| Formula | Space group | Case | Method | Remark | Result |
|---|---|---|---|---|---|
| pyrite-type PdSe₂ | - | (001) surface, 6.3 Å film | PBEsol | - | density of states within about 0.2 eV of the Fermi energy 0.246 states/eV per atom |
| RuCoSi₂ | P2₁, no. 4 | (100) surface, 9.1 Å film | optB88-vdW | - | density of states within about 0.2 eV of the Fermi energy 0.484 states/eV per atom; maximum atom-resolved spin moment 0.003 Bohr magnetons |
| RuNiGe₄ | R-3m, no. 166 | (11-20) surface, 8.1 Å film | r2SCAN | - | density of states within about 0.2 eV of the Fermi energy 0.498 states/eV per atom |
| α-Ti | - | (11-20) surface, 8.8 Å film | PBE | doubtful | density of states within about 0.2 eV of the Fermi energy 1.107 states/eV per atom |
| TaMoN2 | P-3m1 | (10-10) surface, 9.9 Å film | optB86b-vdW | - | density of states within about 0.2 eV of the Fermi energy 0.414 states/eV per atom |
| ordered PtGe₀.₅Si₀.₅ | Pmc2₁, no. 26 | (010) surface, 6.1 Å film | AM05 | - | density of states within about 0.2 eV of the Fermi energy 0.557 states/eV per atom |
| ordered Si₂.₅Ge₁.₅C | I-4m2, no. 119 | - | r2SCAN | - | density of states within about 0.2 eV of the Fermi energy 0.098 states/eV per atom |
| GdPd₃ | Pm-3m, no. 221 | (111) surface, 9.4 Å film | PBEsol | doubtful | density of states within about 0.2 eV of the Fermi energy 0.437 states/eV per atom; spin polarisation near the Fermi level 5.44 % |